DFT results

Fe2O(AsO4) (C2/m)
functional: r²SCAN+U
volumetric mass density: 4.58 g/cm³
energy relative to the most stable decomposition products: 35 meV atom⁻¹